First-principles data

compound  case  method  result
first transition state in the aqueous cleavage of the Si-O bond of Si(OH)3-OPO(OH)2 (a cluster model of phosphosilicate glass) by HF with H3O⁺  3 further explicit waters, etchant at 1 mol/L, its parts already together, associative path; at this point: Si-F forms and 2 H transfers  B3LYP-D4/C-PCM  Si(central)–O(leaving) bond length 1.656 angstrom; imag. freq. (abs. value) 199 cm⁻¹; length of the partially formed Si-F bond 2.251 angstrom; entering group–reaction centre–leaving group angle 81 degrees
pre-reaction adduct for gas-phase formation of SiCl2(CH2CH2CH3)(OSiH2OSiH2OH) and HCl from SiCl3(CH2CH2CH3) and HOSiH2OSiH2OH  singlet; path: proton relay through the neighboring OH; second reactant: a molecular model of a pair of neighbouring silanols; surface modeled: silica  ωB97X-D3(BJ)  Si-O bond distance (bond that forms during the reaction) 3.57 angstrom; Mayer bond order (MBO) of the Si–O bond created during the reaction 0.00; H-Cl bond distance (bond that forms during the reaction) 2.63 angstrom; Mayer bond order (MBO) of the H–Cl bond created during the reaction 0.04; H-O bond distance (bond that forms during the reaction) 2.36 angstrom; Mayer bond order (MBO) of the H–O bond created during the reaction 0.03
Si(OH)3-OAs(OH)2 in water  bond at the dash intact, prior to any attack  B3LYP-D4/C-PCM  Si(central)–O(leaving) bond length 1.640 angstrom
reaction of SiBr4 with HCOOH to form SiBr3OCHO and HBr in the gas phase  -  ωB97X-D3(BJ)  newly formed Si–O bond distance in product 1 1.66 angstrom; MBO(Si–O) for the new bond in the first product 1.17; Hirshfeld partial charge on the Si atom of the first product 0.34 e; length of the newly formed H–Br bond in the second product 1.42 angstrom; Mayer bond order of the new H-Br bond in the second product 0.99
intermediate of the gas-phase reaction Al(CH3CH(CH3)O)(CH3)2 + Si(OH)3(Si(OH)3) → Al(Si(OH)3)(CH3)2 + Si(OH)3(OCH(CH3)2)  singlet, whose only reacting bonds are the old Al-O and the new Si-O; second reactant: a molecular model of an oxygen vacancy, which is an Si-Si bond; surface modeled: silica  ωB97X-D3(BJ)  Si-O bond distance (bond that forms during the reaction) 1.71 angstrom; Mayer bond order (MBO) of the Si–O bond created during the reaction 0.87
second transition state in the aqueous cleavage of the Si-O bond of Si(OH)3-OZr(OH)3 (a cluster model of a silicate of Zr) by HF2⁻  3 further explicit waters, etchant at 1 mol/L, associative path; at this point: H transfer  B3LYP-D4/C-PCM  Si(central)–O(leaving) bond length 1.674 angstrom; imag. freq. (abs. value) 247 cm⁻¹
transition state of the gas-phase silylation Ir(acac)(cod) + Si2H6 → Ir(SiH3)(cod) + SiH3OC(CH3)(CHC(CH3)(O))  singlet path, step 1 of 2; acac: acetylacetonate, cod: 1,5-cyclooctadiene  ωB97X-D3(BJ)  Si-O bond distance (bond that forms during the reaction) 2.90 angstrom; Mayer bond order (MBO) of the Si–O bond created during the reaction 0.00
third transition state in the aqueous cleavage of the Si-O bond of Si(OH)3-OB(OH)2 (a cluster model of borosilicate glass) by water  3 further explicit waters, in pure water, associative path; at this point: Si-O breaks and H transfer  B3LYP-D4/C-PCM  Si(central)–O(leaving) bond length 1.899 angstrom; imag. freq. (abs. value) 677 cm⁻¹
1st intermediate of aq. Si-O cleavage by HF (SiF3-OSi(OSiH3)3, cluster model for SiO2)  3 further explicit waters, etchant at 1 mol/L, associative path; at this point: adduct  B3LYP-D4/C-PCM  Si(central)–O(leaving) bond length 1.654 angstrom
second intermediate in the aqueous cleavage of the Si-O bond of Si-OH at a corner of the cube Si8O12, whose other corners bear H (a cluster model of SiO2) by HF with H3O⁺  3 further explicit waters, etchant at 1 mol/L, its parts already together, associative path; at this point: adduct  B3LYP-D4/C-PCM  Si(central)–O(leaving) bond length 1.798 angstrom; d(Si–F) of the new bond 1.786 angstrom; new bond–leaving group bond angle 178 degrees
vapor-phase conversion of Si(OCH3)4 and Si2H6 into SiH(OCH3)3 and CH3OSiH2SiH3 by exchange of ligands  -  ωB97X-D3(BJ)  Si–O bond distance (reacting bond, first reactant) 1.63 angstrom; BO_Mayer(Si–O) of the reacting bond in reactant 1 1.21; q_Hirshfeld(Si) in the first reactant 0.55 e; internuclear distance of the reacting Si–H bond in the second reactant 1.49 angstrom; Mayer bond index for the Si-H bond that reacts in the second reactant 0.95; Hirshfeld partial charge on Si at the reaction site of the second reactant 0.2 e
TS1 for Si-O cleavage of Si(OSiH3)2(OH)-OH (SiO2 cluster model) by aqueous F⁻  3 further explicit waters, etchant at 1 mol/L, associative path; at this point: Si-F forms  B3LYP-D4/C-PCM  Si(central)–O(leaving) bond length 1.653 angstrom; imag. freq. (abs. value) 124 cm⁻¹; length of the partially formed Si-F bond 2.132 angstrom; entering group–reaction centre–leaving group angle 84 degrees
third intermediate in the aqueous cleavage of the Si-O bond of SiF3-OB(OH)2 (a cluster model of borosilicate glass) by HF  3 further explicit waters, etchant at 1 mol/L, associative path; at this point: adduct  B3LYP-D4/C-PCM  Si(central)–O(leaving) bond length 1.923 angstrom
the second transition state in the aqueous cleavage of the Si-O bond of SiF3-OPO(OH)2 (a cluster model of phosphosilicate glass) by OH⁻  3 further explicit waters, etchant at 1 mol/L, associative path; at this point: Si-O breaks  B3LYP-D4/C-PCM  Si(central)–O(leaving) bond length 2.622 angstrom; imag. freq. (abs. value) 53 cm⁻¹
first transition state in the aqueous cleavage of the Si-O bond of Si(OSiH3)2(OCH3)-OSiH3 (a cluster model of SiO2) by acid hydrolysis with H3O⁺  3 further explicit waters, etchant at 1 mol/L, associative path; at this point: Si-O forms and 2 H transfers  B3LYP-D4/C-PCM  Si(central)–O(leaving) bond length 1.630 angstrom; imag. freq. (abs. value) 450 cm⁻¹; length of the partially formed Si-O bond 1.923 angstrom; entering group–reaction centre–leaving group angle 86 degrees
second saddle point along the reaction coordinate for Si–O cleavage by H2PO4⁻ in water (SiO2 modeled as a SiF3-OSi(OH)3 cluster)  3 further explicit waters, etchant at 1 mol/L, associative path; at this point: Si-O forms  B3LYP-D4/C-PCM  Si(central)–O(leaving) bond length 1.673 angstrom; imag. freq. (abs. value) 80 cm⁻¹; length of the partially formed Si-O bond 2.799 angstrom; entering group–reaction centre–leaving group angle 78 degrees
second transition state in the aqueous cleavage of the Si-O bond of Si(CH(CH3)2)(OH)2-OSiH3 (a cluster model of a low-k film or a silane's monolayer) by water  3 further explicit waters, in pure water, associative path; at this point: Si-O breaks and H transfer  B3LYP-D4/C-PCM  Si(central)–O(leaving) bond length 1.886 angstrom; imag. freq. (abs. value) 187 cm⁻¹
first transition state in the aqueous cleavage of the Si-O bond of Si(OH)2-O in the ring Si(OH)2O(SiH2O)2 (a cluster model of strained SiO2) by OH⁻  3 further explicit waters, etchant at 1 mol/L, associative path; at this point: Si-O forms and 2 H transfers  B3LYP-D4/C-PCM  Si(central)–O(leaving) bond length 1.665 angstrom; imag. freq. (abs. value) 255 cm⁻¹; length of the partially formed Si-O bond 2.124 angstrom; entering group–reaction centre–leaving group angle 83 degrees
first intermediate in the aqueous cleavage of the Si-O bond of Si(OSiH3)(OH)2-OSiH3 (a cluster model of SiO2) by HF with HCl  3 further explicit waters, etchant at 1 mol/L, its parts already together, associative path; at this point: adduct  B3LYP-D4/C-PCM  Si(central)–O(leaving) bond length 1.647 angstrom; d(Si–F) of the new bond 1.709 angstrom; new bond–leaving group bond angle 94 degrees
third intermediate in the aqueous cleavage of the Si-O bond of Si(OH)2F-OSiH3 (a cluster model of SiO2) by acid hydrolysis with H3O⁺  6 further explicit waters, etchant at 1 mol/L, associative path; at this point: adduct  B3LYP-D4/C-PCM  Si(central)–O(leaving) bond length 1.964 angstrom
second TS in the aqueous Si-O bond-breaking reaction between H3PO4 and the Si(OSiH3)3-OH cluster model of SiO2  3 further explicit waters, etchant at 1 mol/L, associative path; at this point: H transfer  B3LYP-D4/C-PCM  Si(central)–O(leaving) bond length 1.812 angstrom; imag. freq. (abs. value) 405 cm⁻¹
the first transition state in the aqueous cleavage of the Si-O bond of Si(OH)3-OB(OH)3⁻ (a cluster model of borosilicate glass) by HF  3 further explicit waters, etchant at 1 mol/L, associative path; at this point: Si-F forms and H transfer  B3LYP-D4/C-PCM  Si(central)–O(leaving) bond length 1.683 angstrom; imag. freq. (abs. value) 458 cm⁻¹; length of the partially formed Si-F bond 1.911 angstrom; entering group–reaction centre–leaving group angle 87 degrees
the product complex of the gas-phase ligand exchange Nb(CH3O)5 + Si2H6 → NbH(CH3O)4 + CH3OSiH2SiH3  singlet  ωB97X-D3(BJ)  Si-O bond distance (bond that forms during the reaction) 1.73 angstrom; Mayer bond order (MBO) of the Si–O bond created during the reaction 0.79
second intermediate in the aqueous cleavage of the Si-O bond of Si(OH)2-O in the ring Si(OH)2O(SiH2O)2 (a cluster model of strained SiO2) by acid hydrolysis with H3O⁺  3 further explicit waters, etchant at 1 mol/L, associative path; at this point: adduct  B3LYP-D4/C-PCM  Si(central)–O(leaving) bond length 1.996 angstrom
second transition state in the aqueous cleavage of the Si-O bond of SiH2(SiH3)-OH (a cluster model of silicon) by HF  3 further explicit waters, etchant at 1 mol/L, associative path; at this point: 2 H transfers  B3LYP-D4/C-PCM  Si(central)–O(leaving) bond length 1.824 angstrom; imag. freq. (abs. value) 422 cm⁻¹
TS1 for Si-O cleavage of Si(OH)F2-OSiH3 (SiO2 cluster model) by aqueous F⁻  no further explicit waters, etchant at 1 mol/L, associative path; at this point: Si-F forms and H transfer  B3LYP-D4/C-PCM  Si(central)–O(leaving) bond length 1.611 angstrom; imag. freq. (abs. value) 158 cm⁻¹; length of the partially formed Si-F bond 2.514 angstrom; entering group–reaction centre–leaving group angle 79 degrees
the second intermediate in the aqueous cleavage of the Si-O bond of Si(OH)3-OAl(OH)3⁻ (a cluster model of a silicate of Al) by water (helped by H3PO4)  3 further explicit waters, etchant at 1 mol/L, associative path; at this point: adduct  B3LYP-D4/C-PCM  Si(central)–O(leaving) bond length 1.854 angstrom
transition state in the aqueous cleavage of the Si-O bond of Si(OSiH3)2(SiH3)-OSiH3 (a cluster model of silicon's native oxide) by water (helped by H3PO4)  3 further explicit waters, etchant at 1 mol/L, direct path with no adduct; at this point: Si-O forms, Si-O breaks and 3 H transfers  B3LYP-D4/C-PCM  Si(central)–O(leaving) bond length 1.882 angstrom; imag. freq. (abs. value) 296 cm⁻¹; length of the partially formed Si-O bond 1.959 angstrom; entering group–reaction centre–leaving group angle 177 degrees
product complex of the gas-phase ligand exchange Cu(dmap)2 + SiH2Cl2 → Cu(dmap)Cl + SiH2ClOCH(CH2N(CH3)2)(CH3)  doublet; dmap: 1-dimethylamino-2-propoxide  ωB97X-D3(BJ)  Si-O bond distance (bond that forms during the reaction) 1.65 angstrom; Mayer bond order (MBO) of the Si–O bond created during the reaction 1.06
second transition state in the aqueous cleavage of the Si-O bond of Si(OH)3-OCH3 (a cluster model of deposited SiO2) by HF  3 further explicit waters, etchant at 1 mol/L, associative path; at this point: 2 H transfers  B3LYP-D4/C-PCM  Si(central)–O(leaving) bond length 1.756 angstrom; imag. freq. (abs. value) 618 cm⁻¹
Si-O scission intermediate (SiO2 model cluster: Si(OH)2F-OSi(OH)3, etching species: OH⁻, solvent: water)  1 further explicit water, etchant at 1 mol/L, associative path; at this point: adduct  B3LYP-D4/C-PCM  Si(central)–O(leaving) bond length 1.741 angstrom
gas-phase reaction Si(OCH3)3(CH2CH2CH3) + HOSiH2OSiH2OH → Si(OCH3)2(CH2CH2CH3)(OSiH2OSiH2OH) + CH3OH  second reactant: a molecular model of a pair of neighbouring silanols; surface modeled: silica  ωB97X-D3(BJ)  Si–O bond distance (reacting bond, first reactant) 1.64 angstrom; BO_Mayer(Si–O) of the reacting bond in reactant 1 1.21; q_Hirshfeld(Si) in the first reactant 0.51 e; internuclear distance of the reacting H–O bond in the second reactant 0.97 angstrom; Mayer bond index for the H-O bond that reacts in the second reactant 0.93